Simulation summary

| compound | space group | system | theory | V/N [A^3/atom] |
|---|---|---|---|---|
| LiTaN₂ | I4₁/amd | nonmagnetic calculation | r2SCAN | 10.0 |